1. dissociation of adsorbed Si2H6 into 2 adsorbed SiH3 on Ru(0001) at an acac precoverage of 1.9 nm⁻², 1.59 nm² cell, acac: acetylacetonate: harmonic transition-state theory on optB88-vdW//rev-vdW-DF2 (remark: the same calculation in rev-vdW-DF2 missed its lab check on clean surfaces' barriers; a bond is so stretched that an adsorbate may be little more than its pieces; the barrier may be too high, as the path starts above the reactants' lowest state; an earlier saddle may be higher) log10(k_rev/s⁻¹) at 300 °C, per site at unit coverages 2.0